amorphous indium-gallium oxide (1:2 In:Ga), O atom (bonded to 2 In and 1 Ga; 2.36 Å from the defect) at an O vacancy with one H 2.7 Å away (charge -1; as H on metal; the missing O was bonded to 1 In and 2 Ga; the metals nearest to the vacant site are Ga at 0.8 Å, In at 2.3 Å, Ga at 2.8 Å, Ga at 3.2 Å and Ga at 3.5 Å)
functional: r²SCAN
remark: such values missed their lab check; a learned potential made the glass; metals trap two of the electrons, and in HSE06 such forms are almost never as stable as charge +1
quadrupole coupling C_Q of ¹⁷O: 3.74 MHz
field-gradient asymmetry η: 0.81

amorphous indium-gallium oxide (2:1 In:Ga), O atom (neighbours Ga at 1.88 Å (which has 5 O), In at 2.03 Å (4 O), In at 2.28 Å (6 O), In at 2.31 Å (6 O); 3.87 Å from the defect) at an O vacancy (charge +2; the missing O was bonded to 2 In and 1 Ga; nearest metals Ga at 2.0 Å, In at 2.0 Å, In at 2.5 Å, In at 3.4 Å and In at 3.4 Å)
functional: LAK on r2SCAN geometries
remark: such values missed their lab check; a learned potential made the glass
quadrupole coupling C_Q of ¹⁷O: -2.92 MHz
field-gradient asymmetry η: 0.48

amorphous indium-gallium oxide (1:1 In:Ga), O atom (bonded to 3 In and 1 Ga at 1.97 to 2.27 Å), defect-free, quenched sample 7
functional: r²SCAN
remark: such values missed their lab check; a learned potential made the glass
quadrupole coupling C_Q of ¹⁷O: 1.17 MHz
field-gradient asymmetry η: 0.53

amorphous gallium-zinc oxide (2:1 Ga:Zn), O atom (of a hydroxyl; neighbours Ga at 1.89 Å (which has 4 O), Zn at 2.07 Å (4 O); H at 0.968 Å; 0.97 Å from the defect) at interstitial H (charge -1; as a hydroxyl; nearest metals Ga at 2.4 Å, Zn at 2.6 Å, Zn at 2.7 Å, Zn at 3.1 Å and Ga at 3.2 Å)
functional: r²SCAN
remark: such values missed their lab check; a learned potential made the glass; metals trap two of the electrons
quadrupole coupling C_Q of ¹⁷O: -6.94 MHz
field-gradient asymmetry η: 0.74